First-principles data

According to MACE-MPA-0 (machine-learned potential), monoclinic Ba1 S4 Ti1 (C2/c) has a bulk modulus of 37 GPa.
At the MACE-MPA-0 (machine-learned potential) level, orthorhombic Hf1 Pt6 Y1 (Cmmm) (chemically ordered, Cmmm) shows a bulk modulus of 215 GPa.
According to DFT (PBEsol), Al2CS (P-4m2) has a bulk modulus of 118 GPa.
At the MACE-MPA-0 (machine-learned potential) level, tetragonal Cr1 Ti2 (I4/mmm) shows a bulk modulus of 101 GPa.
According to hybrid DFT (HSE06), orthorhombic Ag1 Al2 Cu2 Ni3 (Pmmm) (using the Pt3AgCu2Al2 cell parameters) has a bulk modulus of 71 GPa.
At the PET-OMat-S (machine-learned potential) level, FeCo15Ni4 (P4/mmm) shows a bulk modulus of 180 GPa.
According to DFT (r2SCAN), hexagonal Al2 B6 Zn1 (P6/mmm) (using the MgAl2B6 cell parameters) has a bulk modulus of 189 GPa.
According to BEEF-vdW, cubic Co2 Rh1 (Fd-3m) has a bulk modulus of 201 GPa.
According to DFT (PBEsol), TiV2N (P4/nmm) (on the lattice of ZrV2N) has a bulk modulus of 135 GPa.
At the GFN1-xTB (tight binding) level, Ag8Sn (I4/mmm) shows a bulk modulus of 128 GPa.
According to PET-MAD-S 1.6 (machine-learned potential), orthorhombic Al3 As5 Ga4 P2 (Imm2) has a bulk modulus of 69 GPa.
According to SevenNet-0 (machine-learned potential), tetragonal Co4 Pd5 (I4/mmm) has a bulk modulus of 155 GPa.
According to DFT (r2SCAN), Mg2PtO4 (Cmmm) has a bulk modulus of 123 GPa.
At the SevenNet-l3i5 (machine-learned potential) level, monoclinic C2 Cr2 Mo1 Nb1 (Pm) shows a bulk modulus of 259 GPa.
At the DFT (r2SCAN) level, LaLiIn5 (P4/mmm) shows a bulk modulus of 46 GPa.
At the DFT (PBEsol) level, tetragonal Co1 Ga3 (P4_2/mnm) shows a bulk modulus of 116 GPa.